optB88-vdW//r2SCAN+rVV10 run on bare TiN(100) slab, H2 adsorbed on a full inhibitor layer of acetic acid (bound by AcOH → C2H3O2* + ½ H2; 5.6 per nm²), 1.78 nm² cell (remark: r2SCAN+rVV10 missed its lab check on layers' densities and losses) finished: molecular adsorption energy (negative if bound) = -0.13 eV
optB88-vdW//r2SCAN+rVV10 run on bare (111) face of copper, tricarbonyl(1,3-cyclohexadiene)ruthenium adsorbed on a full inhibitor layer of acetylacetone (enol) (bound by Hacac → C5H7O2* + ½ H2; 2.7 per nm²), less one molecule per cell,, 1.48 nm² cell (remark: not checked against measurements; the inhibitors move aside, over an unknown barrier) finished: molecular adsorption energy (negative if bound) = -1.06 eV
HSE06-D3(BJ)//r2SCAN+rVV10 run on amorphous HfO2 with 6.7×10¹⁴ OH/cm², tris(methylcyclopentadienyl)yttrium adsorbed on a full inhibitor layer of butanethiol (bound by BuSH + OH* → C4H9S* + H2O; 3.3 per nm²), less one molecule per cell,, 1.19 nm² cell (remark: not checked against measurements; one patch of a glass that a learned potential made) finished: molecular adsorption energy (negative if bound) = -1.43 eV
rev-vdW-DF2//r2SCAN+rVV10 run on W(110) + (2×1)-O(3-fold hollow) at θ = 1/2, tetrakis(dimethylamido)hafnium adsorbed on a full inhibitor layer of (dimethylamino)trimethylsilane (bound by SiMe3(NMe2) → SiC3H9* + C2H6N*; 1.2 per nm²), 1.70 nm² cell (remark: not checked against measurements) finished: molecular adsorption energy (negative if bound) = -0.76 eV